Calculations on Cd2Hg6S7Se in Cm, No. 8 with Stillinger-Weber (force field) yield a GH of 27.08 GPa, an E_VRH of 71.23 GPa, a Poisson's ratio (Voigt–Reuss–Hill average) of 0.315, a longitudinal wave velocity of the polycrystalline aggregate of 3.768 km s⁻¹, a transverse wave speed cT in a polycrystalline solid of 1.956 km s⁻¹ and a Debye temperature from elastic wave velocities of 221.8 K.
Calculations on LiH2OCl in Cmcm, No. 63 (biaxially strained by +0.75% in the (100) plane) with DFT-PBE (remark: without LO-TO splitting) yield a highest-frequency Γ mode without LO–TO splitting of 3386 1/cm.
With GW (G₀W₀@LDA), we obtain for tetragonal lead titanium oxide (biaxially strained by -1% in the (001) plane) a calculated band gap of 3.5 eV.
With DFT-PBEsol, we obtain for HfZrW2O8 in C222 (remark: doubtful) an electronic density of states near the Fermi level (within about 0.4 eV) of 0.402 states/eV per atom.
Calculations on a sheet of AlGa5Se6 with DFT-PBE (remark: doubtful) yield an ionisation energy of 5.8 eV.
With DFT-PBE, we obtain for FePtGe2 in P21, No. 4 (biaxially strained by -2.4% in the (001) plane) a max. atomic spin moment ms of 1.694 μB, a strain energy of 7.701 meV atom⁻¹ and a mean in-plane stress (negative in compression) of -3.507 GPa.
Calculations on BaPbTi2O6 in Pmm2, No. 25 (biaxially strained by +1.5% in the (100) plane) with DFT-PBE yield a V/N of 14 Å3/atom.
Calculations on GaAlO3 in R32, No. 155 with PET-OMAD-S (machine-learned potential) (remark: without LO-TO splitting) yield a highest-frequency Γ mode without LO–TO splitting of 693 1/cm.
With WC, we obtain for Hg4Sb in R-3m, No. 166 (remark: doubtful: it includes the strain energy of another functional's geometry) a formation energy of 0.1 eV atom⁻¹.
With GFN1-xTB (tight binding), we obtain for SnGe4Si in Imm2, No. 44 (biaxially strained by -1% in the (001) plane) a strain energy of 1.543 meV atom⁻¹ and a mean in-plane stress (negative in compression) of -0.992 GPa.
With DFT-PBEsol, we obtain for NdNiPdAl3 in P63/mmc, No. 194 (biaxially strained by -1.5% in the (0001) plane) a max. atomic spin moment ms of 2.995 μB and a mean in-plane stress (negative in compression) of -3.222 GPa.
With PET-OMat-S (machine-learned potential), we obtain for TaWC2 in P4/mmm a formation energy of -0.2 eV atom⁻¹.
Calculations on Cu3Zn2 in R-3m (+4.5% biaxial strain in the (0001) plane) with DFT-PBE yield a lattice constant a of 2.761 Å, a c of 31.05 Å, a volumetric mass density of 7.812 g/cm^3, an avg. NN distance rNN of 2.569 Å, a distance from copper to the closest atom in its first coordination shell of 2.548 Å and a longest Cu–neighbour distance in the first coordination sphere of 2.761 Å.
With SCAN, we obtain for Eu2GaAl3 in R-3m a net magnetic moment μ of 2.4 Bohr magnetons per atom.
Calculations on HfGeSiN4 in I212121 with PET-OMAD-S (machine-learned potential) (remark: without LO-TO splitting) yield a highest-frequency Γ mode without LO–TO splitting of 857 1/cm.
With DFT-PBE, we obtain for MgLa2O4 in I4/mmm, No. 139 (uniaxial strain ∥ [110]: +2.4%) a calculated min. direct gap of 2.579 eV.
Calculations on ScBi3O6 in P-3m1, No. 164 with MACE-MPA-0 (machine-learned potential) (remark: without LO-TO splitting) yield a highest-frequency Γ mode without LO–TO splitting of 561 1/cm.
With DFT-PBEsol, we obtain for NiRu in Pmm2, No. 25 a formation energy of 0.1 eV atom⁻¹.
Calculations on ordered WS1.25Se0.75 in Pm, No. 6 with PBE+D3(BJ) (remark: doubtful) yield a conduction-band effective mass of 0.47 m0.
Calculations on a sheet of Ge2S2TeSe with revPBE yield an electronic density of states near the Fermi level (within about 0.2 eV) of 0.302 states/eV per atom.
With DFT-PBEsol, we obtain for SbAlP2 in P-4m2, No. 115 a V/N of 24 Å3/atom.
Calculations on Ni3Sb2PCl in C2, No. 5 (uniaxial [001] strain of -3%, laterally clamped) with DFT-PBEsol yield an avg. NN distance rNN of 2.292 Å, a distance from nickel to the closest atom in its first coordination shell of 2.136 Å and a longest Ni–neighbour distance in the first coordination sphere of 2.302 Å.
Calculations on a sheet of gallium(III) phosphide (GaP) (using the GaAs cell parameters) with DFT-PBE yield an electron affinity of 5.3 eV.
With DFT-r2SCAN, we obtain for ordered Hg0.125Zn0.875Te in Pm, No. 6 a calculated band gap of 1.3 eV.